DFT results

Formula; System; Method; Remark; ¹⁷O quadrupole coupling constant (C_Q) [MHz]
a-InGaZnO4 obtained at a quenching rate of 270 K ps⁻¹; O atom (bonded to 2 In, 1 Ga and 1 Zn at 1.88 to 2.36 Å), quenched sample no. 7, free of defects; HSE06 on r2SCAN geometries; "such values missed their lab check; a learned potential made the glass"; 2.93